{"compound": "reaction SiH(GeH3)(OH)-H + F⁻ (Si-H cleavage, aqueous, SiGe cluster model)", "system": "with 3 extra explicit water molecules and 1 M etchant, via an associative route", "method": "ωB97M-V/C-PCM//B3LYP-D4", "remark": "this method missed its lab check; no saddle was found, so a constrained structure stands in for it", "G_rel of the 1st TS (forming Si–F bond, 25 °C, zero at separated reactants) [kJ mol⁻¹]": 46.7, "Gibbs energy at 25 °C of the second transition state, where the silicon–hydrogen bond breaks, referenced to infinitely separated reactants [kJ mol⁻¹]": 74.4}
{"compound": "OH⁻-mediated Ga–As bond scission in the GaAs model cluster GaCl2(H2O)-AsH2 in water", "system": "extra explicit H2O: 3, etchant: 1 mol/L, reaction type: hydrolysis", "method": "LC-ωPBE-D3(BJ)/SMD//B3LYP-D4", "remark": "this method missed its lab check; includes the metal's uptake of water; the metal may hold too few waters", "Gibbs free energy of the first transition state (Ga-O bond formation and Ga-As bond cleavage) relative to the separated reactants at 25 °C [kJ mol⁻¹]": 48.7, "intermediate Gibbs energy measured from the separated reactants, with the bond broken and no new group other than water on the metal, 25 °C [kJ mol⁻¹]": 28.0}
{"compound": "the aqueous cleavage of the Zr-O bond of Zr(OH)3-OZr(OH)3 (a cluster model of ZrO2) by H2SO4", "system": "3 further explicit waters, etchant at 1 mol/L, its parts already together, a path on which the metal first binds the new group", "method": "LC-ωPBE-D3(BJ)/SMD//B3LYP-D4", "remark": "this method missed its lab check; includes the metal's uptake of water; the metal may hold too few waters; forms with a further bridge, which can be much lower, were left out", "G_rel of the 1st TS (forming Zr–O bond, 25 °C, zero at separated reactants) [kJ mol⁻¹]": -103.9, "Gibbs energy of the 2nd intermediate with respect to the infinitely separated reactants at 25 °C (bond retained, new group other than water coordinated to the metal) [kJ mol⁻¹]": -157.2, "Gibbs free energy of the third intermediate (bond intact, new non-water ligand on the metal) relative to the separated reactants at 25 °C [kJ mol⁻¹]": -123.6}
{"compound": "the aqueous cleavage of the Si-O bond of Si(OSiH3)F2-OSiH3 (a cluster model of SiO2) by acid hydrolysis with H3O⁺", "system": "1 further explicit water, etchant at 1 mol/L, associative path", "method": "LC-ωPBE-D3(BJ)/SMD//B3LYP-D4", "remark": "this method missed its lab check; in ωB97M-V/SMD it lies below a neighboring minimum, so is no barrier from that side; with so few waters the separated reactants lie too high, so the etchant seems too reactive", "G_rel of the 1st TS (forming Si–O bond, 25 °C, zero at separated reactants) [kJ mol⁻¹]": 89.7}
{"compound": "neutral hydrolysis of the Ge–N bond of GeF3-NH2 (a model cluster for the oxidized germanium nitride surface) in water", "system": "associative pathway in pure water, 3 extra explicit H2O", "method": "DLPNO-CCSD(T)/CBS//B3LYP-D4 plus ωB97M-V/SMD solvation", "remark": "this method missed its lab check; no saddle was found, so a constrained structure stands in for it", "G_rel of the 1st TS (forming Ge–O bond, 25 °C, zero at separated reactants) [kJ mol⁻¹]": 29.7}
{"compound": "the aqueous cleavage of the Zn-O bond of Zn(OH)(H2O)2-OSn(OH)3 (a cluster model of an oxide of In, Ga, Zn or Sn, such as IGZO or ITO) by oxalic acid", "system": "3 further explicit waters, etchant at 1 mol/L, a path on which the metal first binds the new group", "method": "PBE0-D3(BJ)/SMD//B3LYP-D4", "remark": "this method missed its lab check; includes the metal's uptake of water; the metal may hold too few waters; forms with a further bridge, which can be much lower, were left out", "G_rel of the 1st TS (forming Zn–O bond, 25 °C, zero at separated reactants) [kJ mol⁻¹]": -121.5, "relative free energy of TS2 at 25 °C (Zn-O bond formation, separated reactants taken as zero) [kJ mol⁻¹]": -128.1, "ΔG‡ for Zn-O bond cleavage via TS3 measured from the separated reactants at 25 °C [kJ mol⁻¹]": -125.8}
{"compound": "cleavage of the Si-N bond in SiF3-NHSiF3 (a Si3N4 model cluster) by aqueous F⁻", "system": "with 3 extra explicit water molecules and 1 M etchant, via an associative route", "method": "ωB97M-V/SMD//B3LYP-D4", "remark": "this method missed its lab check", "G_rel of the 1st TS (forming Si–F bond, 25 °C, zero at separated reactants) [kJ mol⁻¹]": 16.7, "Gibbs free energy of the first intermediate (adduct) relative to the separated reactants at 25 °C [kJ mol⁻¹]": -54.6, "relative free energy of TS2 at 25 °C (Si-O bond formation, separated reactants taken as zero) [kJ mol⁻¹]": -33.4, "ΔG of the second intermediate vs. separated reactants (adduct, 25 °C) [kJ mol⁻¹]": -40.9, "ΔG(separated reactants → TS3) at 25 °C with 3 H transfers in TS3 [kJ mol⁻¹]": 2.4, "Gibbs energy ΔG at 25 °C of the third intermediate (an adduct) referenced to infinitely separated reactants [kJ mol⁻¹]": -51.1}
{"compound": "aqueous H2O2 oxidation of Si–H in Si(SiH3)F2-H with HCl present, a cluster model of Si", "system": "+3 explicit H2O, [preassociated etchant] = 1 M, stepwise oxidation", "method": "ωB97M-V/C-PCM//B3LYP-D4", "remark": "this method missed its lab check; in ωB97M-V/SMD it lies below a neighboring minimum, so is no barrier from that side", "Gibbs energy of activation for TS1 measured from the separated reactants (Si-O formation and H transfer, 25 °C) [kJ mol⁻¹]": 57.6}
{"compound": "HF2⁻-mediated Si–Sn bond scission in the SiGeSn model cluster SiH2(OH)-SnH3 in water", "system": "with 3 extra explicit water molecules and 1 M etchant, via an associative route", "method": "ωB97M-V/C-PCM//B3LYP-D4", "remark": "this method missed its lab check; no saddle was found, so a constrained structure stands in for it", "G_rel of the 1st TS (forming Si–F bond, 25 °C, zero at separated reactants) [kJ mol⁻¹]": 41.6}
{"compound": "the aqueous cleavage of the Hf-O bond of Hf(OH)3-OHf(OH)3 (a cluster model of HfO2) by acetic acid", "system": "3 further explicit waters, etchant at 1 mol/L, a path on which the metal first binds the new group", "method": "r²SCAN-D4/SMD//B3LYP-D4", "remark": "this method missed its lab check; includes the metal's uptake of water; the metal may hold too few waters; forms with a further bridge, which can be much lower, were left out", "G_rel of the 1st TS (forming Hf–O bond, 25 °C, zero at separated reactants) [kJ mol⁻¹]": -81.1}
{"compound": "aqueous Si(SiH3)3–Br + H2O reaction (Si–Br cleavage, cluster model of Si following a halogen etch)", "system": "associative pathway in pure water, 2 extra explicit H2O", "method": "ωB97M-V/SMD//B3LYP-D4", "remark": "this method missed its lab check; no saddle was found, so a constrained structure stands in for it", "G_rel of the 1st TS (forming Si–O bond, 25 °C, zero at separated reactants) [kJ mol⁻¹]": 25.4}
{"compound": "aqueous reaction of the OH⁻ ion with GeF3–OSi(OH)3 (a molecular model of germanium silicate) to cleave the Ge–O linkage", "system": "with 3 extra explicit water molecules and 1 M etchant, via an associative route", "method": "r²SCAN-D4/SMD//B3LYP-D4", "remark": "this method missed its lab check; no saddle was found, so a constrained structure stands in for it", "G_rel of the 1st TS (forming Ge–O bond, 25 °C, zero at separated reactants) [kJ mol⁻¹]": -25.8}
{"compound": "Ti(OH)3-NH2 + HO2⁻ in water, Ti-N cleavage with the O-O bond of HO2⁻ preserved (cluster model of the oxidized surface of a nitride of Ti)", "system": "3 additional explicit waters, etchant concentration 1 mol/L, via initial coordination of the entering group to the metal", "method": "ωB97M-V/C-PCM//B3LYP-D4", "remark": "this method missed its lab check; includes the metal's uptake of water; the metal may hold too few waters", "Gibbs free energy of the first transition state (Ti-O bond formation and 2 H transfers) relative to the separated reactants at 25 °C [kJ mol⁻¹]": -25.1, "Gibbs energy at 25 °C of the second transition state, where the titanium–nitrogen bond breaks, referenced to infinitely separated reactants [kJ mol⁻¹]": -50.0, "ΔGPC relative to isolated reactants (T = 25 °C) [kJ mol⁻¹]": -91.2}
{"compound": "aqueous cleavage of the Ga-N bond of [Ga(OH)3-NH2]⁻ (a cluster model of GaN in an alkali) by F⁻", "system": "3 additional explicit waters, etchant concentration 1 mol/L, via initial coordination of the entering group to the metal", "method": "ωB97M-V/C-PCM//B3LYP-D4", "remark": "this method missed its lab check; continuum solvation is poor at so high a charge; includes the metal's uptake of water; the metal may hold too few waters", "G_rel of the 1st TS (forming Ga–F bond, 25 °C, zero at separated reactants) [kJ mol⁻¹]": 57.1}
{"compound": "Zr–O scission in ZrO2 by NH2OH(aq) (attacking atom: O, cluster model: Zr(OH)3-OZr(OH)3)", "system": "3 additional explicit waters, etchant concentration 1 mol/L, via initial coordination of the entering group to the metal", "method": "ωB97M-V/C-PCM//B3LYP-D4", "remark": "this method missed its lab check; in ωB97M-V/SMD it lies below a neighboring minimum, so is no barrier from that side; includes the metal's uptake of water; the metal may hold too few waters; forms with a further bridge, which can be much lower, were left out", "Gibbs energy of activation for TS1 measured from the separated reactants (Zr-O formation and H transfer, 25 °C) [kJ mol⁻¹]": -92.0}
{"compound": "aqueous-phase reaction of H2O with Si(OH)3-Si(SiH3)3 (Si cluster model) that breaks the Si-Si bond", "system": "associative pathway in pure water, 3 extra explicit H2O", "method": "ωB97M-V/SMD//B3LYP-D4", "remark": "this method missed its lab check; in ωB97M-V/SMD it lies below a neighboring minimum, so is no barrier from that side", "G_rel of the 1st TS (forming Si–O bond, 25 °C, zero at separated reactants) [kJ mol⁻¹]": 55.0}
{"compound": "oxidation by aqueous peracetic acid plus HF of the Si-Si back bond of Si(OH)F-Si on an edge of an H-capped Si10 cluster ((100) model)", "system": "+3 explicit H2O, [preassociated etchant] = 1 M, stepwise oxidation", "method": "r²SCAN-D4/SMD//B3LYP-D4", "remark": "this method missed its lab check; in ωB97M-V/SMD it lies below a neighboring minimum, so is no barrier from that side", "Gibbs energy of activation for TS1 measured from the separated reactants (Si-O formation and H transfer, 25 °C) [kJ mol⁻¹]": 36.6, "TS2 free energy referenced to the free reactants (H-transfer step, T = 25 °C) [kJ mol⁻¹]": 29.2}
{"compound": "Si–Ge bond oxidation in Si(GeH3)2F-GeH3 (SiGe model cluster) by aqueous HO2⁻", "system": "3 extra explicit H2O, [etchant] = 1 M, multistep oxidation pathway", "method": "ωB97M-V/C-PCM//B3LYP-D4", "remark": "this method missed its lab check; no saddle was found, so a constrained structure stands in for it; a structure keeps a stray imaginary mode", "G_rel of the 1st TS (forming Si–O bond, 25 °C, zero at separated reactants) [kJ mol⁻¹]": 30.4}